DFT results

barium hydride chloride, slab model of the (100) surface, about 9 Å thick, with Pb for the outermost Ba; PBE+D3; electron affinity χ: 2.77 eV
TiSiGe [P2/c], (001) surface, 9.0 Å film; GGA-PBE; average DOS within approximately ±0.2 eV of the Fermi level: 0.562 states/eV per atom
C14 zirconium dialuminide [P6_3/mmc, #194], In substitutional on Al (site 1 of 2), 1 in 24; r²SCAN; substitution energy E_sub: 0.80 eV
CuPt-ordered In0.5Ga0.5As, Cd substitutional on Ga, 1 in 7; GGA-PBE; a-axis length: 4.229 Å; lattice parameter c: 20.91 Å; average distance from the impurity site to the 4 nearest atoms: 2.669 Å; atomic volume change ΔΩ/Ω0: 1.082 %
ordered In0.5Al0.5N [P3m1, #156], (11-20) face, 9.8 Å film; LDA; mean distance to the closest neighbouring atom: 1.908 Å; slab thickness between the outermost nuclei: 8.603 Å; closest atom–atom distance: 1.798 Å
ScGe [Cmcm], (110) surface, 11.1 Å film; PW91; average DOS within approximately ±0.2 eV of the Fermi level: 0.566 states/eV per atom
Co3NiGeSi3 [Pm, #6]; GGA-PBE; average DOS within approximately ±0.4 eV of the Fermi level: 0.450 states/eV per atom
3C-SiC [F-43m], (110) surface, 4.6 Å film, hydrogen-capped; PBE0@PBE; theoretical bandgap energy: 4.36 eV; vs lab value: bulk SiC (β, sphalerite, F-43m): band gap = 2.3 eV (298 K)
CdHgSTe [P3m1, #156], neutral Te-on-S antisite defect, 36-atom cell, from the pure elements; PBE+D3(BJ) (remark: doubtful: it includes the strain energy of another functional's geometry); formation energy E_f: 0.04 eV
Pt3SSe5 [Cm, #8]; PET-OMAD-S (machine-learned potential) (remark: doubtful: it includes the strain energy of another functional's geometry); E_form: -0.41 eV per atom
SrCd2PSb [P3m1, #156]; GGA-PBEsol; lowest Γ-point phonon frequency excluding acoustic modes (imaginary reported as negative): 56.86 cm⁻¹
Ga3As2Sb [P3m1, #156], neutral Sb-on-As antisite defect (site 2 of 4), 36-atom cell; GGA-PBE; average outward displacement of the defect's nearest neighbors: 0.129 Å; largest host-atom relaxation distance: 0.130 Å
ordered GaSe0.75S0.25 [P3m1, #156], neutral S-on-Se antisite defect (site 2 of 3), under +2% of biaxial strain in the (0001) plane, 32-atom cell, from the pure elements; MACE-MPA-0+D3(BJ) (machine-learned potential); formation energy E_f: -0.21 eV
TiMoS4 [P-6m2, #187], neutral S vacancy defect (next to 3 Mo), 24-atom cell; LDA; average DOS within approximately ±0.4 eV of the Fermi level: 0.351 states/eV per atom
ordered Sc0.6In0.4N [Immm, #71], (010) face, 4.6 Å film; RPBE; electron affinity χ: 2.74 eV
LaBiAl2O6 [I-42m], (100) surface, 10.7 Å film; LDA (remark: doubtful: it includes the strain energy of another functional's geometry); surface energy: 1.55 J/m2
Ga2Al3PSb4 [R3m, #160], (11-20) face, 6.4 Å film; r²SCAN; ionization energy: 5.15 eV
In3P2As [P3m1], neutral As vacancy, 24-atom cell; revPBE+D3 (remark: doubtful: the moment doesn't fit the electron count, so bands are partly filled on this k-mesh); net magnetic moment of the simulation cell (spin only): 0.556 Bohr magnetons; max. atomic spin moment ms: 0.036 Bohr magnetons
Ni2InBi [Pmn2_1, #31], (100) face, 6.1 Å film; GGA-PBE; vacuum work function: 4.35 eV
BaSrHfTiO6 [F-43m, #216]; GGA-PBE (remark: doubtful); direction-averaged hole mass mh (harmonic mean): 1.237 m_e
TiSn2Se6 [R-3, #148], neutral Li interstitial defect, 36-atom cell, from the pure elements; r2SCAN+rVV10 (remark: doubtful: it includes the strain energy of another functional's geometry); formation energy E_f: -2.26 eV
3R-MoSSe [R3m], sheet, 3 layers; HSE06@PBE (remark: doubtful); ionization energy: 5.93 eV
ReWS4, nanosheet; HSE06+D3(BJ)-ATM; theoretical bandgap energy: 0.00 eV
ordered AlP0.5As0.5 [R3m, #160], neutral P-on-Al antisite defect (next to 3 As and 1 P), 64-atom cell; PBEsol+D3(BJ); theoretical widest band gap in the vicinity of the Fermi level: 0.783 eV; theoretical energy of the lowest unoccupied state relative to the highest occupied state: 0.000 eV
CoNiPd2 [Pmm2, #25]; GGA-PBE; ρ_calc: 10.33 g/cm3; mean distance to the closest neighbouring atom: 2.545 Å; a-axis length: 2.697 Å; cell length b: 3.578 Å; lattice parameter c: 11.01 Å; average bond length from Pd to its 12 closest atoms: 2.712 Å
GaSc3O6 [R3]; HSE; theoretical bandgap energy: 6.20 eV
Ag [Fm-3m], (111) surface, 7.2 Å film; GGA-PBE; mean distance to the closest neighbouring atom: 2.910 Å; slab thickness between the outermost nuclei: 4.734 Å; closest atom–atom distance: 2.910 Å
YSeH [P-6m2, #187], Sb substitutional on Se, 1 in 8; r²SCAN; a-axis length: 3.849 Å; lattice parameter c: 3.994 Å; average distance from the impurity site to the 12 nearest atoms: 3.020 Å; atomic volume change ΔΩ/Ω0: 2.450 %
L1₁-ordered PtCu, (11-20) face, 9.5 Å film; GGA-PBEsol; surface energy: 2.21 J/m2
In2Ga3As4Sb [Cm, #8]; GGA-PBEsol; E_form: -0.22 eV per atom
MgZnSn2O6 [R3, #146], neutral Sn vacancy defect (site 1 of 2), 40-atom cell; GGA-PBE; net magnetic moment of the simulation cell (spin only): 4 Bohr magnetons; max. atomic spin moment ms: 0.568 Bohr magnetons
wurtzite InAs [P63mc], (10-10) surface, 3.7 Å film; GGA-PBEsol; mean distance to the closest neighbouring atom: 2.597 Å; slab thickness between the outermost nuclei: 2.031 Å; closest atom–atom distance: 2.597 Å